Calculated properties

According to r2SCAN, a (10-10)-oriented surface of Ti<sub>3</sub>CN<sub>2</sub> (P-3m1) (film 7.9 angstroms in thickness) has a N(E) within ~0.2 eV of E<sub>F</sub> of 0.390 states/eV per atom.
According to vdW-DF-C09, Cu<sub>Ni</sub> in CrB-type NiB (25% Cu substitution) has a N(E) within ~0.4 eV of E<sub>F</sub> of 0.390 states/eV per atom.
At the revPBE level, a (010)-oriented surface of Mn<sub>3</sub>S<sub>2</sub>Se (Immm) (film 7.3 angstroms in thickness) shows a total magnetic moment per atom of 1.87 Bohr magnetons per atom.
At the optB88-vdW level, the (0001) surface of Al2Cu (P-3m1) (18.7 Å film) shows a N(E) within ~0.2 eV of E<sub>F</sub> of 0.390 states/eV per atom.
At the PBEsol level, a (010)-oriented surface of h-TiAl<sub>2</sub> (film 18.1 angstroms in thickness) shows an average nearest-neighbor distance of 2.712 angstrom, a vertical distance between the film's topmost and bottommost nuclei of 16.31 angstrom and a shortest nearest-neighbor distance of 2.666 angstrom.
According to PBEsol, a slab model of the (110) surface of In (thickness ~13 Å, Ta replacing the outermost In atoms) has an average nearest-neighbor distance of 2.904 angstrom, a thickness t measured between outermost atomic centres of 9.454 angstrom and a separation between a replacement atom and the closest atom in the rest of the thin film of 2.832 angstrom.
According to PBEsol, TiMoN (P3m1) has a volume per atom of 12.0 Å³/atom.
At the LDA level, V<sub>N</sub><sup>0</sup> (next to 3 Al and 1 Ga) in InGaAlN<sub>3</sub> (P3m1) (36-site supercell, all Δμ = 0 relative to the elemental phases) (remark: doubtful: it includes the strain energy of another functional's geometry) shows a defect formation enthalpy ΔH<sub>f</sub> of 5.07 eV.
According to r²SCAN+rVV10, BaSi<sub>2</sub> (I4<sub>1</sub>/amd) (remark: doubtful: it includes the strain energy of another functional's geometry) has a formation energy per atom of -0.41 eV/atom. In experiments on BaSi2 (Pnma), the formation enthalpy is -36.6 kcal/mol, or -0.529 eV/atom (298 K).
At the r²SCAN+D3(BJ) level, a slab model of the (100) surface of GaAlO<sub>3</sub> (roughly 12 angstroms thick, using the ordered phase's crystallographic axes, outermost aluminum atoms replaced by indium) shows a calculated direct gap E<sub>g</sub>,dir of 2.974 eV.
At the PBEsol level, LuSbO<sub>3</sub> (R-3) shows a unit-cell edge length a of 5.910 angstrom, a c lattice constant of 14.33 angstrom, a mass density of 7.925 g cm⁻³, an average nearest-neighbor distance of 2.090 angstrom and an average nearest-neighbor distance around Sb (CN = 3) of 2.070 angstrom.
According to PBEsol, ZrTi2N3 (P-3m1) has a N(E) within ~0.4 eV of E<sub>F</sub> of 0.382 states/eV per atom.